Computed values

We ran DFT (r2SCAN) on the (100) ordered In₀.₅Al₀.₅P surface in No. 115 (d_slab = 6.0 Å) and found that its ionization energy is 5.54 eV.
We ran HSE06@PBE on the (11-20) surface of NaBiS2 in R-3m (8.0 Å film) and found that its ionization energy is 5.19 eV.
We ran DFT (PBE) on the (101̄1) ilmenite sodium niobate surface (d_slab = 13.4 Å) and found that its ionization energy is 6.50 eV.
When a (010) film of TiSnO4 (about 10 Å thick ({110} on the underlying tetragonal axes)) is calculated with revPBE, the ionization energy is 6.98 eV.